Relaxed structures from a DFT study of Sb on Ge's site in Ge4SeS3 (P-1)

They can include metastable forms and reference structures, such as a clean host or a free molecule. Learned potentials proposed many of the starting structures, and made any amorphous part.

A periodic cell (Ge71S54SbSe18, atomic moments summing to 0.5 μB), relaxed in r2SCAN+rVV10:
144
Lattice="6.8548 8.5378 -10.6638 6.9353 8.5062 10.6651 10.3842 -8.4173 -10.6642" pbc="T T T"
Se 17.813 0.831 -17.63
Ge 14.576 1.148 -17.406
Ge 14.21 -0.898 -14.72
Ge 16.459 1.874 -14.681
Ge 13.092 4.742 -14.643
Ge 18.867 4.747 -14.641
S 16.549 -0.511 -14.52
Se 14.394 -3.434 -14.422
Se 13.229 2.211 -14.418
S 15.455 5.112 -14.328
S 21.234 5.133 -14.331
S 11.487 -3.418 -12.254
S 13.793 -0.591 -12.307
S 10.308 2.239 -12.262
S 16.075 2.241 -12.277
S 12.589 5.061 -12.28
S 18.365 5.067 -12.276
Ge 11.397 -0.995 -11.977
Ge 10.2 4.66 -11.983
Ge 15.981 4.669 -11.973
Ge 13.711 1.819 -11.927
Ge 12.528 7.479 -11.914
Ge 18.318 7.491 -11.905
Ge 10.493 -7.333 -9.453
Ge 12.816 -4.51 -9.366
Ge 9.331 -1.683 -9.414
Ge 15.105 -1.664 -9.372
Ge 11.65 1.133 -9.355
Ge 8.136 3.983 -9.432
Ge 13.905 3.997 -9.423
Ge 19.69 4.018 -9.425
Ge 10.448 6.79 -9.373
Ge 16.221 6.814 -9.382
Ge 22.02 6.843 -9.398
Ge 17.426 1.156 -9.299
S 10.434 -4.91 -9.078
S 12.706 -2.086 -9.096
S 9.264 0.735 -9.062
S 11.534 3.557 -9.089
S 17.312 3.571 -9.094
S 8.064 6.395 -9.074
S 13.839 6.416 -9.069
S 19.626 6.433 -9.09
S 10.346 9.219 -9.094
S 16.128 9.237 -9.1
S 21.913 9.261 -9.116
S 15.051 0.748 -9.035
S 7.576 -4.978 -7.011
S 6.405 0.68 -7.002
S 12.166 0.715 -6.998
S 5.196 6.342 -7.037
S 10.971 6.376 -7.016
S 16.756 6.395 -7.027
Se 9.799 -2.071 -6.928
Se 8.616 3.589 -6.937
Se 14.391 3.604 -6.936
Se 13.209 9.261 -6.949
Se 18.992 9.278 -6.95
Ge 9.942 -4.603 -6.706
Ge 6.556 -1.728 -6.711
Ge 12.314 -1.696 -6.734
Ge 8.768 1.061 -6.696
Ge 14.526 1.083 -6.665
Ge 5.361 3.941 -6.738
Ge 11.125 3.971 -6.725
Ge 16.899 3.996 -6.725
Ge 7.55 6.728 -6.691
Ge 13.338 6.74 -6.705
Ge 19.124 6.754 -6.726
Ge 9.939 9.617 -6.73
Ge 15.722 9.637 -6.729
Ge 8.467 -1.024 -3.955
Ge 14.23 -0.997 -3.958
Ge 5.05 1.866 -3.974
Ge 10.838 1.873 -3.97
Ge 16.599 1.91 -3.976
Ge 7.279 4.64 -3.998
Ge 18.819 4.683 -3.959
Ge 9.631 7.539 -3.955
Ge 15.433 7.566 -3.977
Ge 11.864 10.323 -3.959
Ge 17.651 10.328 -3.962
Ge 14.24 13.233 -3.969
Ge 13.047 4.654 -3.95
Se 5.191 -0.659 -3.732
Se 10.977 -0.65 -3.726
S 7.409 2.246 -3.655
S 13.2 2.249 -3.658
S 18.967 2.278 -3.666
Se 9.78 5.016 -3.729
Se 15.559 5.042 -3.736
S 11.993 7.913 -3.66
S 17.799 7.924 -3.669
Se 8.611 10.64 -3.731
Se 14.377 10.704 -3.744
S 16.608 13.597 -3.668
S 2.278 -0.645 -1.571
S 8.047 -0.616 -1.585
S 13.832 -0.596 -1.585
S 4.541 2.191 -1.609
S 10.335 2.199 -1.606
S 16.107 2.229 -1.61
S 6.843 5.021 -1.577
S 12.644 5.07 -1.58
S 14.93 7.885 -1.614
S 11.473 10.731 -1.584
S 13.752 13.542 -1.599
S 9.242 7.854 -1.534
Ge 2.155 1.774 -1.309
Ge 7.952 1.795 -1.291
Ge 13.724 1.824 -1.296
Ge 4.437 4.597 -1.272
Ge 16.046 4.646 -1.25
Ge 12.539 7.491 -1.3
Ge 14.87 10.302 -1.262
Ge 11.369 13.158 -1.31
Ge 10.276 4.617 -1.242
Ge 9.119 10.323 -1.241
Ge 13.694 15.958 -1.23
Sb 6.76 7.503 -1.14
Ge 5.859 1.13 1.231
Ge 11.651 1.136 1.236
Ge 8.211 3.922 1.311
Ge 13.99 3.956 1.305
Ge 10.494 6.773 1.263
Ge 12.812 9.605 1.309
S 5.813 3.549 1.6
S 11.6 3.553 1.604
S 8.123 6.345 1.615
S 13.891 6.376 1.586
S 10.423 9.201 1.611
S 12.699 12.03 1.567
S 2.953 3.486 3.655
S 8.73 3.507 3.658
Se 10.973 6.393 3.737
S 7.564 9.157 3.693
Se 9.785 12.05 3.723
Se 5.199 6.371 3.768
Ge 5.322 3.837 3.968
Ge 11.1 3.869 3.97
Ge 7.704 6.751 4.008
Ge 9.942 9.527 3.972
Ge 9.61 7.467 6.728
Se 6.356 7.805 6.937

A periodic cell (Ge71S54SbSe18, charge +1), relaxed in r2SCAN+rVV10:
144
Lattice="6.8548 8.5378 -10.6638 6.9353 8.5062 10.6651 10.3842 -8.4173 -10.6642" pbc="T T T"
Ge 14.549 1.178 -17.391
Ge 14.214 -0.925 -14.641
Ge 16.493 1.904 -14.636
Ge 13.085 4.741 -14.631
Ge 18.857 4.792 -14.637
Se 14.386 -3.444 -14.401
S 16.62 -0.539 -14.374
Se 13.226 2.212 -14.408
Se 19.002 2.259 -14.4
S 15.459 5.093 -14.324
S 21.226 5.144 -14.333
S 11.486 -3.419 -12.251
S 13.772 -0.593 -12.274
S 10.308 2.234 -12.258
S 16.085 2.257 -12.266
S 12.591 5.059 -12.263
S 18.37 5.088 -12.261
Ge 11.369 -1.003 -11.964
Ge 10.202 4.657 -11.976
Ge 15.986 4.695 -11.963
Ge 13.701 1.83 -11.924
Ge 12.527 7.473 -11.909
Ge 18.307 7.508 -11.906
Ge 10.481 -7.336 -9.427
Ge 12.812 -4.524 -9.361
Ge 9.306 -1.68 -9.424
Ge 15.06 -1.647 -9.373
Ge 11.636 1.141 -9.361
Ge 8.136 3.968 -9.429
Ge 13.901 4.002 -9.421
Ge 19.688 4.033 -9.42
Ge 10.461 6.787 -9.367
Ge 16.224 6.824 -9.368
Ge 22.004 6.853 -9.371
Ge 17.402 1.191 -9.315
S 10.427 -4.919 -9.077
S 12.709 -2.091 -9.076
S 9.247 0.736 -9.075
S 15.016 0.771 -9.055
S 11.528 3.563 -9.082
S 17.305 3.591 -9.078
S 8.07 6.385 -9.086
S 13.837 6.419 -9.076
S 19.616 6.445 -9.077
S 10.349 9.211 -9.086
S 16.123 9.246 -9.086
S 21.896 9.275 -9.087
S 7.56 -4.957 -7.008
S 6.385 0.698 -7.01
S 12.151 0.729 -6.999
S 5.211 6.345 -7.011
S 10.979 6.376 -7.003
S 16.752 6.411 -7.008
Se 9.786 -2.07 -6.933
Se 8.614 3.583 -6.932
Se 14.379 3.62 -6.928
Se 7.433 9.229 -6.935
Se 13.202 9.265 -6.936
Se 18.976 9.294 -6.936
Ge 9.931 -4.597 -6.712
Ge 6.521 -1.704 -6.718
Ge 12.29 -1.673 -6.703
Ge 8.757 1.054 -6.707
Ge 14.517 1.097 -6.682
Ge 5.349 3.942 -6.729
Ge 11.124 3.971 -6.715
Ge 16.884 4.012 -6.705
Ge 7.582 6.701 -6.729
Ge 13.352 6.739 -6.705
Ge 19.123 6.769 -6.711
Ge 9.942 9.617 -6.723
Ge 15.709 9.659 -6.719
Ge 8.471 -1.04 -3.959
Ge 14.23 -0.988 -3.952
Ge 5.046 1.851 -3.976
Ge 10.829 1.883 -3.97
Ge 16.584 1.921 -3.962
Ge 7.31 4.587 -4.027
Ge 13.059 4.645 -3.964
Ge 18.809 4.672 -3.958
Ge 9.677 7.518 -4.025
Ge 15.425 7.561 -3.969
Ge 11.879 10.312 -3.965
Ge 17.65 10.327 -3.959
Ge 14.242 13.222 -3.966
Se 5.197 -0.67 -3.739
Se 10.974 -0.642 -3.736
S 7.423 2.207 -3.664
S 13.198 2.245 -3.666
S 18.958 2.273 -3.667
Se 9.802 5 -3.736
Se 15.565 5.037 -3.736
S 12.021 7.904 -3.668
S 17.798 7.923 -3.661
Se 14.383 10.693 -3.74
S 16.615 13.579 -3.668
S 2.273 -0.657 -1.592
S 8.051 -0.632 -1.591
S 13.823 -0.588 -1.585
S 4.545 2.169 -1.602
S 10.342 2.197 -1.595
S 16.104 2.237 -1.591
S 6.861 4.96 -1.595
S 12.659 5.056 -1.59
S 9.215 7.884 -1.598
S 14.933 7.887 -1.599
S 11.471 10.732 -1.594
S 13.756 13.545 -1.598
Ge 2.152 1.757 -1.31
Ge 7.959 1.782 -1.295
Ge 13.717 1.835 -1.303
Sb 6.767 7.446 -1.252
Ge 12.555 7.475 -1.299
Ge 11.371 13.16 -1.31
Ge 4.433 4.557 -1.246
Ge 10.294 4.607 -1.233
Ge 16.043 4.651 -1.242
Ge 9.116 10.348 -1.242
Ge 14.87 10.306 -1.249
Ge 13.688 15.959 -1.25
Ge 5.868 1.117 1.24
Ge 11.645 1.146 1.236
Ge 10.491 6.8 1.248
Ge 8.202 3.918 1.301
Ge 13.975 3.966 1.297
Ge 12.802 9.62 1.295
S 5.812 3.537 1.589
S 11.585 3.564 1.588
S 8.098 6.36 1.558
S 13.867 6.39 1.58
S 10.411 9.213 1.59
S 12.695 12.042 1.575
S 2.951 3.484 3.659
S 8.717 3.529 3.656
Se 5.173 6.372 3.744
Se 10.943 6.41 3.733
S 7.549 9.181 3.671
Se 9.776 12.06 3.732
Ge 7.682 6.774 3.937
Ge 5.323 3.834 3.959
Ge 11.091 3.882 3.957
Ge 9.932 9.536 3.959
Ge 9.623 7.444 6.708
Se 6.355 7.812 6.924

A periodic cell (Ge71S54SbSe18, charge -1), relaxed in r2SCAN+rVV10:
144
Lattice="6.8548 8.5378 -10.6638 6.9353 8.5062 10.6651 10.3842 -8.4173 -10.6642" pbc="T T T"
Se 17.809 0.832 -17.615
Ge 14.553 1.181 -17.408
Ge 16.395 1.988 -14.754
Ge 13.034 4.79 -14.677
Ge 14.206 -0.875 -14.603
Ge 18.843 4.782 -14.608
Se 13.15 2.251 -14.484
Se 14.417 -3.395 -14.369
S 16.576 -0.393 -14.372
Se 18.906 2.248 -14.392
S 15.406 5.176 -14.395
S 21.209 5.122 -14.301
S 15.868 2.433 -12.363
S 13.728 -0.504 -12.257
S 10.283 2.263 -12.29
S 12.583 5.068 -12.294
S 18.29 5.113 -12.259
S 11.469 -3.382 -12.246
Ge 11.347 -0.952 -11.985
Ge 13.543 1.94 -11.998
Ge 10.19 4.669 -11.995
Ge 15.862 4.829 -12.037
Ge 12.524 7.49 -11.929
Ge 18.266 7.527 -11.925
Ge 19.702 4.002 -9.451
Ge 10.477 -7.323 -9.441
Ge 12.819 -4.499 -9.38
Ge 9.301 -1.659 -9.437
Ge 15.099 -1.655 -9.43
Ge 11.62 1.15 -9.364
Ge 8.122 3.987 -9.436
Ge 13.896 4.008 -9.42
Ge 10.447 6.804 -9.374
Ge 16.215 6.834 -9.381
Ge 22.001 6.846 -9.382
Ge 17.381 1.173 -9.185
S 10.424 -4.904 -9.098
S 12.711 -2.076 -9.093
S 9.235 0.754 -9.08
S 11.521 3.575 -9.083
S 17.301 3.566 -9.067
S 8.06 6.405 -9.081
S 13.829 6.424 -9.078
S 19.613 6.434 -9.096
S 10.336 9.226 -9.089
S 16.11 9.249 -9.093
S 21.889 9.278 -9.103
S 15.014 0.781 -9.025
S 7.566 -4.95 -7.024
Se 9.794 -2.056 -6.955
S 6.379 0.711 -7.019
S 12.137 0.734 -7.003
S 5.199 6.364 -7.009
S 10.968 6.391 -7.012
S 16.755 6.408 -7.025
Se 13.195 9.274 -6.957
Se 18.983 9.286 -6.965
Se 8.594 3.602 -6.946
Se 14.368 3.629 -6.928
Ge 9.938 -4.584 -6.731
Ge 6.529 -1.689 -6.712
Ge 12.3 -1.677 -6.731
Ge 8.747 1.075 -6.707
Ge 14.492 1.101 -6.664
Ge 5.342 3.964 -6.699
Ge 11.098 3.988 -6.716
Ge 16.882 4.018 -6.703
Ge 7.569 6.717 -6.709
Ge 13.338 6.753 -6.708
Ge 19.133 6.759 -6.732
Ge 9.937 9.63 -6.714
Ge 15.704 9.658 -6.726
Ge 8.418 -0.953 -3.971
Ge 5.047 1.856 -3.987
Ge 10.785 1.914 -3.957
Ge 16.579 1.94 -3.955
Ge 15.393 7.59 -3.967
Ge 17.578 10.357 -3.993
Ge 14.246 13.234 -3.978
Ge 14.209 -1.015 -3.94
Ge 7.246 4.609 -3.863
Ge 13.024 4.682 -3.932
Ge 18.844 4.714 -3.933
Ge 9.677 7.535 -3.914
Ge 11.878 10.355 -3.897
Se 5.179 -0.667 -3.756
Se 9.79 5 -3.765
Se 14.415 10.704 -3.811
Se 10.937 -0.613 -3.747
Se 16.716 -0.593 -3.731
S 7.426 2.171 -3.728
S 13.161 2.271 -3.663
S 18.952 2.304 -3.657
Se 15.544 5.062 -3.738
S 12.048 7.911 -3.694
S 17.765 7.955 -3.681
S 16.615 13.602 -3.69
S 2.267 -0.636 -1.595
S 8.024 -0.599 -1.606
S 13.793 -0.576 -1.587
S 4.55 2.148 -1.616
S 10.286 2.234 -1.598
S 16.084 2.258 -1.594
S 6.942 4.856 -1.551
S 12.625 5.09 -1.578
S 14.918 7.925 -1.609
S 11.63 10.712 -1.585
S 13.788 13.562 -1.607
S 9.404 7.756 -1.507
Ge 2.179 1.787 -1.311
Ge 13.691 1.847 -1.312
Ge 7.88 1.876 -1.349
Ge 10.23 4.663 -1.277
Ge 16.028 4.68 -1.254
Ge 12.515 7.523 -1.333
Ge 8.749 10.159 -1.251
Ge 14.803 10.348 -1.309
Ge 11.41 13.039 -1.288
Ge 13.687 15.958 -1.253
Ge 4.633 4.58 -1.224
Sb 6.889 8.15 -1.233
Ge 5.856 1.13 1.222
Ge 11.629 1.153 1.218
Ge 8.187 3.948 1.268
Ge 13.967 3.976 1.288
Ge 10.475 6.798 1.261
Ge 12.773 9.636 1.279
S 5.799 3.543 1.596
S 11.586 3.565 1.591
S 8.101 6.362 1.613
S 13.867 6.395 1.589
S 10.393 9.216 1.62
S 12.682 12.058 1.588
S 8.721 3.522 3.638
S 2.945 3.495 3.659
Se 5.185 6.373 3.743
Se 9.776 12.06 3.733
Se 10.96 6.407 3.754
S 7.563 9.161 3.763
Ge 5.316 3.846 3.976
Ge 11.088 3.878 3.957
Ge 7.692 6.726 3.98
Ge 9.96 9.541 3.988
Ge 9.608 7.466 6.705

A periodic cell (Ge31S24SbSe8, charge -1), relaxed in r2SCAN+rVV10:
64
Lattice="2.3529 -11.3034 -0.0003 -11.5463 -0.0593 -0.0006 -3.515 2.8268 -10.6645" pbc="T T T"
Ge -12.556 -7.493 -9.476
Ge -6.791 -7.455 -9.534
Ge -13.743 -1.793 -9.462
Ge -7.989 -1.787 -9.499
Ge -10.184 -4.687 -9.37
Ge -4.435 -4.632 -9.442
Ge -11.445 1.006 -9.415
Ge -5.675 1.037 -9.444
S -3.399 -7.845 -9.154
S -4.568 -2.2 -9.158
S -9.156 -7.884 -9.113
S -12.569 -5.054 -9.074
S -6.835 -5.031 -9.141
S -10.341 -2.252 -9.116
S -13.819 0.604 -9.066
S -8.058 0.625 -9.127
S -3.917 -5.009 -7.075
S -10.912 0.594 -7.059
S -5.158 0.633 -7.103
Se -6.305 -7.806 -7.025
Se -0.515 -7.758 -6.967
S -9.661 -5.078 -7.001
Se -7.477 -2.172 -7.01
Se -1.705 -2.127 -6.963
Ge -3.789 -7.423 -6.796
Ge -7.294 -4.695 -6.755
Ge -4.982 -1.765 -6.793
Ge -9.533 -7.494 -6.712
Ge -1.549 -4.649 -6.713
Ge -10.74 -1.793 -6.75
Ge -8.543 0.976 -6.749
Ge -2.81 1.041 -6.671
S -2.121 -9.005 -4.157
Ge -4.495 -9.426 -4.082
Ge -1.922 -6.624 -4.074
Ge -3.049 -1.18 -4.058
Ge -7.6 -6.894 -4.044
Ge -11.05 -4.009 -3.958
Ge -5.266 -3.889 -4.035
Ge -8.937 -1.123 -3.989
Se -6.446 -0.679 -3.869
Se -5.078 -6.393 -3.799
Se -12.144 -0.792 -3.756
Ge -10.285 -9.595 -3.685
S -7.361 -9.217 -3.728
Se -10.889 -6.532 -3.686
S -2.901 -3.559 -3.724
S -8.702 -3.536 -3.715
Sb -0.942 -9.567 -1.97
S -4.43 -9.187 -1.691
S -7.906 -6.309 -1.664
S -2.224 -6.331 -1.659
S -5.782 -3.466 -1.68
S -3.551 -0.751 -1.712
S 0.017 -3.531 -1.611
S -9.272 -0.679 -1.613
Ge -6.98 -9.492 -1.41
S -9.721 -9.234 -1.353
Ge -8.143 -3.92 -1.381
Ge -2.372 -3.941 -1.354
Ge -5.943 -1.04 -1.395
Ge -4.572 -6.82 -1.293
Ge -11.623 -1.151 -1.28
Ge -10.173 -6.886 -1.157

A periodic cell (Ge31S24SbSe8, charge +1), relaxed in HSE06:
64
Lattice="2.3529 -11.3034 -0.0003 -11.5463 -0.0593 -0.0006 -3.515 2.8268 -10.6645" pbc="T T T"
Ge -6.883 -7.411 -9.371
Ge -1.08 -7.385 -9.407
Ge -10.306 -4.625 -9.359
Ge -8.049 -1.765 -9.414
Ge -2.261 -1.742 -9.405
Ge -11.471 1.013 -9.355
Ge -5.712 1.036 -9.36
Ge -4.54 -4.585 -9.319
S -9.232 -7.865 -9.076
S -3.463 -7.835 -9.107
S -12.694 -5.033 -9.067
S -6.925 -4.994 -9.05
S -10.416 -2.211 -9.073
S -4.638 -2.187 -9.073
S -13.863 0.614 -9.079
S -8.098 0.654 -9.069
S -9.78 -5.03 -7.013
S -4 -4.994 -7.008
S -10.943 0.617 -7.008
S -5.169 0.655 -7.021
Se -6.368 -7.794 -6.923
Se -0.591 -7.773 -6.932
Se -7.548 -2.135 -6.929
Se -1.765 -2.117 -6.92
Ge -9.628 -7.424 -6.712
Ge -3.86 -7.393 -6.735
Ge -7.416 -4.659 -6.686
Ge -1.618 -4.64 -6.709
Ge -10.796 -1.784 -6.712
Ge -5.042 -1.743 -6.711
Ge -8.574 0.976 -6.709
Ge -2.797 1.005 -6.727
Ge -9.88 -9.57 -4.02
Ge -4.183 -9.527 -3.984
Ge -7.69 -6.777 -3.961
Ge -1.911 -6.71 -3.98
Ge -11.079 -3.886 -3.982
Ge -5.314 -3.861 -3.967
Ge -8.865 -1.139 -3.976
Ge -3.049 -1.137 -4.025
S -1.779 -9.147 -3.689
Se -10.946 -6.417 -3.745
Se -5.179 -6.386 -3.74
S -8.714 -3.531 -3.66
Se -12.107 -0.777 -3.731
Se -6.353 -0.738 -3.742
S -7.54 -9.179 -3.648
S -2.939 -3.509 -3.638
S -4.606 -9.185 -1.62
S 1.205 -9.128 -1.601
S -8.078 -6.335 -1.597
S -2.294 -6.338 -1.612
S -5.804 -3.532 -1.603
S -0.001 -3.513 -1.605
S -9.24 -0.705 -1.601
S -3.494 -0.718 -1.604
Ge -6.997 -9.602 -1.296
Sb -1.225 -9.558 -1.269
Ge -4.673 -6.764 -1.262
Ge -10.434 -6.725 -1.254
Ge -8.192 -3.92 -1.308
Ge -2.378 -3.914 -1.285
Ge -5.91 -1.141 -1.255
Ge -11.598 -1.162 -1.235

A periodic cell (Ge31S24SbSe8, net moment 1 μB), relaxed in HSE06 with forces of up to 0.10 eV/Å left:
64
Lattice="2.3529 -11.3034 -0.0003 -11.5463 -0.0593 -0.0006 -3.515 2.8268 -10.6645" pbc="T T T"
Ge -6.881 -7.446 -9.379
Ge -1.071 -7.407 -9.422
Ge -10.306 -4.643 -9.356
Ge -8.047 -1.764 -9.425
Ge -2.264 -1.739 -9.42
Ge -11.481 1.031 -9.373
Ge -5.704 1.047 -9.375
Ge -4.532 -4.602 -9.299
S -9.259 -7.852 -9.077
S -3.458 -7.827 -9.101
S -12.698 -5.046 -9.068
S -6.923 -5.016 -9.054
S -10.414 -2.218 -9.08
S -4.64 -2.192 -9.078
S -13.867 0.614 -9.083
S -8.092 0.651 -9.079
S -9.777 -5.041 -6.998
S -3.987 -5.01 -6.974
S -10.949 0.62 -7.023
S -5.181 0.65 -7.027
Se -6.365 -7.799 -6.902
Se -0.6 -7.774 -6.915
Se -7.545 -2.145 -6.938
Se -1.763 -2.12 -6.933
Ge -9.635 -7.441 -6.698
Ge -3.851 -7.413 -6.709
Ge -7.415 -4.671 -6.694
Ge -1.611 -4.647 -6.707
Ge -10.799 -1.776 -6.718
Ge -5.041 -1.741 -6.712
Ge -8.575 0.978 -6.705
Ge -2.804 1.008 -6.708
Ge -9.885 -9.554 -3.996
Ge -4.2 -9.497 -4
Ge -7.688 -6.781 -3.977
Ge -1.916 -6.713 -3.99
Ge -11.076 -3.906 -3.959
Ge -5.305 -3.856 -3.961
Ge -8.855 -1.122 -3.964
Ge -3.047 -1.107 -3.999
Se -12.094 -0.779 -3.755
Se -6.344 -0.722 -3.758
S -7.52 -9.18 -3.679
S -1.799 -9.121 -3.708
Se -10.939 -6.436 -3.734
Se -5.17 -6.382 -3.738
S -8.712 -3.524 -3.656
S -2.934 -3.496 -3.642
S -4.607 -9.179 -1.626
S 1.254 -9.178 -1.584
S -8.076 -6.35 -1.6
S -2.306 -6.347 -1.601
S -5.796 -3.515 -1.601
S -0.004 -3.516 -1.592
S -9.247 -0.687 -1.597
S -3.465 -0.689 -1.598
Ge -7.035 -9.57 -1.317
Ge -4.688 -6.766 -1.258
Ge -8.185 -3.935 -1.31
Ge -2.39 -3.92 -1.294
Ge -11.611 -1.146 -1.254
Ge -5.87 -1.099 -1.268
Sb -1.29 -9.481 -1.24
Ge -10.438 -6.796 -1.249

A periodic cell (Ge31S24SbSe8, charge -1), relaxed in HSE06 with forces of up to 0.12 eV/Å left:
64
Lattice="2.3529 -11.3034 -0.0003 -11.5463 -0.0593 -0.0006 -3.515 2.8268 -10.6645" pbc="T T T"
Ge -6.854 -7.444 -9.455
Ge -1.069 -7.449 -9.415
Ge -10.314 -4.671 -9.374
Ge -8.04 -1.807 -9.429
Ge -2.242 -1.803 -9.44
Ge -11.478 1.002 -9.408
Ge -5.705 1.015 -9.391
Ge -4.554 -4.624 -9.191
S -9.237 -7.881 -9.096
S -3.433 -7.881 -9.063
S -12.703 -5.082 -9.062
S -10.41 -2.248 -9.076
S -13.86 0.563 -9.093
S -8.091 0.613 -9.076
S -6.927 -5.013 -9.02
S -4.627 -2.245 -9.033
Se -6.352 -7.822 -6.951
S -9.793 -5.07 -7.01
S -10.943 0.595 -7.041
S -5.15 0.613 -7.028
Se -0.57 -7.812 -6.924
S -3.964 -5.053 -6.928
Se -7.541 -2.164 -6.933
Se -1.749 -2.151 -6.939
Ge -9.608 -7.476 -6.725
Ge -3.841 -7.476 -6.701
Ge -7.441 -4.691 -6.667
Ge -1.57 -4.669 -6.7
Ge -10.795 -1.798 -6.713
Ge -5.033 -1.765 -6.669
Ge -8.58 0.962 -6.712
Ge -2.776 0.96 -6.73
Ge -2.003 -6.636 -4.048
Ge -5.316 -3.867 -3.993
Ge -9.857 -9.583 -3.914
Ge -4.158 -9.503 -3.925
Ge -7.708 -6.775 -3.944
Ge -11.096 -3.914 -3.925
Ge -8.836 -1.143 -3.911
Ge -3.091 -1.093 -3.87
Se -5.187 -6.402 -3.848
Se -12.083 -0.812 -3.77
S -7.493 -9.202 -3.701
S -1.787 -9.027 -3.706
Se -11.021 -6.446 -3.734
S -2.941 -3.517 -3.742
Se -6.308 -0.731 -3.725
S -8.723 -3.548 -3.636
S -2.496 -6.219 -1.7
S -4.637 -9.121 -1.6
S -7.961 -6.388 -1.631
S -5.76 -3.568 -1.629
S -0.078 -3.511 -1.592
S -3.361 -0.877 -1.552
S -9.255 -0.695 -1.574
S 1.415 -9.288 -1.521
Ge -4.846 -6.68 -1.355
Ge -2.523 -3.762 -1.375
Ge -7.038 -9.567 -1.34
Sb -1.108 -8.854 -1.267
Ge 0.83 -6.881 -1.27
Ge -8.131 -4.051 -1.321
Ge -11.638 -1.142 -1.283
Ge -5.674 -1.146 -1.253

A periodic cell (Ge31S24SbSe8, charge +3), relaxed in HSE06:
64
Lattice="2.3529 -11.3034 -0.0003 -11.5463 -0.0593 -0.0006 -3.515 2.8268 -10.6645" pbc="T T T"
Ge -2.318 -1.685 -9.583
Ge -8.102 -1.73 -9.462
Ge -12.519 -7.459 -9.385
Ge -11.456 1.025 -9.355
Ge -5.764 1.005 -9.377
Ge -6.957 -7.373 -9.343
Ge -10.28 -4.618 -9.32
Ge -4.632 -4.529 -9.22
S -4.675 -2.168 -9.153
S -3.433 -7.823 -9.107
S -10.447 -2.195 -9.065
S -13.885 0.622 -9.114
S -8.133 0.703 -9.096
S -9.279 -7.846 -9.042
S -12.67 -5.067 -9.018
S -6.966 -4.946 -9.005
S -5.201 0.681 -7.065
S -9.803 -5.027 -6.964
S -4.02 -4.959 -6.988
Se -1.712 -2.199 -6.96
Se -7.59 -2.081 -6.963
S -10.962 0.625 -7.006
Se -0.619 -7.845 -6.88
Se -6.441 -7.738 -6.904
Ge -5.109 -1.701 -6.761
Ge -2.826 0.953 -6.79
Ge -9.651 -7.431 -6.654
Ge -3.963 -7.346 -6.651
Ge -1.605 -4.722 -6.703
Ge -10.724 -1.762 -6.696
Ge -8.605 1.017 -6.714
Ge -7.456 -4.605 -6.622
Ge -2.749 -1.464 -4.652
Ge -7.752 -6.757 -3.964
Ge -11.03 -3.856 -3.952
Ge -5.223 -3.892 -3.985
Ge -8.956 -1.072 -4.025
Ge -9.946 -9.56 -3.901
Ge -2.054 -6.31 -3.94
Ge -3.863 -9.562 -3.847
Se -11.064 -6.379 -3.758
Se -5.237 -6.401 -3.751
Se -12.05 -0.785 -3.769
Se -6.463 -0.721 -3.811
S -2.75 -3.828 -3.714
S -8.683 -3.469 -3.702
S -7.575 -9.151 -3.632
S -1.535 -10.047 -3.275
S -3.671 -0.382 -1.992
S -4.582 -9.184 -1.587
S -8.107 -6.273 -1.614
S -5.738 -3.458 -1.648
S -9.278 -0.679 -1.631
S -2.313 -6.393 -1.547
S 0.078 -3.532 -1.536
S 1.34 -9.049 -1.427
Ge -8.149 -3.861 -1.366
Ge -6.99 -9.575 -1.306
Ge -4.711 -6.77 -1.254
Ge -10.446 -6.656 -1.28
Ge -6.034 -1.063 -1.347
Ge -2.306 -3.981 -1.242
Ge -11.609 -1.162 -1.239
Sb -0.969 -9.494 -0.6

A periodic cell (Ge31S24SbSe8, charge +1), relaxed in DD-RSH-CAM:
64
Lattice="2.3529 -11.3034 -0.0003 -11.5463 -0.0593 -0.0006 -3.515 2.8268 -10.6645" pbc="T T T"
Ge -6.887 -7.412 -9.378
Ge -1.081 -7.386 -9.416
Ge -10.305 -4.626 -9.365
Ge -8.051 -1.765 -9.423
Ge -2.261 -1.742 -9.414
Ge -11.469 1.01 -9.361
Ge -5.71 1.035 -9.366
Ge -4.54 -4.584 -9.321
S -9.237 -7.866 -9.08
S -3.465 -7.835 -9.109
S -12.696 -5.032 -9.072
S -6.927 -4.993 -9.054
S -10.419 -2.211 -9.076
S -4.64 -2.185 -9.077
S -13.865 0.616 -9.084
S -8.099 0.655 -9.073
S -9.779 -5.031 -7.012
S -3.999 -4.994 -7.007
S -10.943 0.616 -7.008
S -5.168 0.654 -7.021
Se -6.37 -7.793 -6.923
Se -0.592 -7.772 -6.932
Se -7.55 -2.133 -6.93
Se -1.767 -2.115 -6.92
Ge -9.625 -7.425 -6.707
Ge -3.857 -7.395 -6.73
Ge -7.414 -4.66 -6.683
Ge -1.616 -4.641 -6.706
Ge -10.793 -1.785 -6.707
Ge -5.039 -1.745 -6.706
Ge -8.572 0.974 -6.705
Ge -2.795 1.004 -6.725
Ge -9.883 -9.567 -4.023
Ge -4.185 -9.525 -3.987
Ge -7.693 -6.775 -3.965
Ge -1.914 -6.709 -3.984
Ge -11.081 -3.885 -3.984
Ge -5.316 -3.859 -3.969
Ge -8.867 -1.137 -3.98
Ge -3.052 -1.135 -4.03
S -1.781 -9.146 -3.694
Se -10.944 -6.419 -3.745
Se -5.177 -6.387 -3.741
S -8.714 -3.53 -3.661
Se -12.106 -0.778 -3.73
Se -6.352 -0.74 -3.742
S -7.54 -9.179 -3.649
S -2.94 -3.509 -3.639
S -4.605 -9.186 -1.615
S 1.21 -9.129 -1.596
S -8.075 -6.335 -1.594
S -2.291 -6.339 -1.609
S -5.803 -3.534 -1.598
S 0 -3.515 -1.6
S -9.236 -0.704 -1.598
S -3.49 -0.721 -1.602
Ge -6.998 -9.6 -1.291
Sb -1.227 -9.556 -1.263
Ge -4.672 -6.763 -1.254
Ge -8.193 -3.919 -1.303
Ge -2.379 -3.913 -1.279
Ge -10.432 -6.726 -1.246
Ge -11.596 -1.161 -1.226
Ge -5.907 -1.14 -1.246
